Simulation summary

PBE run on TiSiC2 in #156, P3m1 ordering, 38% unlike pairs finished: enthalpy of formation = -0.16 eV atom⁻¹
LDA run on HfWO5 in #26 (remark: doubtful: it includes the strain energy of another functional's geometry) finished: enthalpy of formation = -2.75 eV atom⁻¹
PET-MAD-S 1.6 (machine-learned potential) run on InPbSi in P63/mmc finished: enthalpy of formation = 0.43 eV atom⁻¹
PBEsol run on In2PAs in #156 finished: enthalpy of formation = -0.19 eV atom⁻¹
PET-MAD-S 1.6 (machine-learned potential) run on Mo4Ge3Sn in #160 finished: enthalpy of formation = 0.36 eV atom⁻¹
PBE run on ErCrPb in P-62m finished: enthalpy of formation = 0.06 eV atom⁻¹
SevenNet-l3i5 (machine-learned potential) run on La2TiFeS6 in #225 finished: enthalpy of formation = -1.39 eV atom⁻¹
SevenNet-l3i5 (machine-learned potential) run on SiAl2 in #164 finished: enthalpy of formation = 0.12 eV atom⁻¹
LDA run on TiHfGe2 in #187 finished: enthalpy of formation = -0.47 eV atom⁻¹
PBE run on Mo3WSe8 in #44 (remark: doubtful: it includes the strain energy of another functional's geometry) finished: enthalpy of formation = -0.64 eV atom⁻¹
PET-OMAD-S (machine-learned potential) run on Sb4N5 in I4/m finished: enthalpy of formation = 0.74 eV atom⁻¹
PBEsol run on K2SbNbO6 in #123 finished: enthalpy of formation = -2.14 eV atom⁻¹
PBE+D3(BJ) run on SbTaBi2I2 in #187 finished: enthalpy of formation = 0.11 eV atom⁻¹
MACE-MPA-0 (machine-learned potential) run on GaNbTe4 in P2/m (remark: doubtful: it includes the strain energy of another functional's geometry) finished: enthalpy of formation = -0.24 eV atom⁻¹
MACE-MPA-0 (machine-learned potential) run on NbWSi4 in Cmmm finished: enthalpy of formation = -0.42 eV atom⁻¹
PET-OMat-S (machine-learned potential) run on Pt7Cu3 in #5 finished: enthalpy of formation = -0.07 eV atom⁻¹
PBEsol run on Li2CaTa2O7 in #139 finished: enthalpy of formation = -2.86 eV atom⁻¹
LAK run on LaMn2Si2 in #139 (remark: doubtful: it includes the strain energy of another functional's geometry) finished: enthalpy of formation = -0.32 eV atom⁻¹
PET-OMat-S (machine-learned potential) run on Hf2RuNi in #71 finished: enthalpy of formation = -0.57 eV atom⁻¹
SevenNet-l3i5 (machine-learned potential) run on ZrNbO4 in #18 finished: enthalpy of formation = -2.81 eV atom⁻¹
PBEsol run on AlNbC2 in P3m1 finished: enthalpy of formation = 0.10 eV atom⁻¹
SevenNet-0 (machine-learned potential) run on HfSiO4 in P-3m1 finished: enthalpy of formation = -2.94 eV atom⁻¹; vs measured: HfSiO4 (hafnon (zircon structure), I41/amd): formation enthalpy = -2050.6 kJ/mol (298 K, drop solution calorimetry)
PET-OMat-S (machine-learned potential) run on YSc2N3 in #12 finished: enthalpy of formation = -1.86 eV atom⁻¹
LAK run on Pb2AlTaO6 in #123 finished: enthalpy of formation = -2.55 eV atom⁻¹